{"compound": "rhombohedral NaAgNb₂O₆", "space_group": "R3, rhombohedral", "method": "DFT-PBEsol", "remark": "doubtful: the result may have an error that comes from the set-up or the analysis", "mean electron mass [electron masses]": 0.91}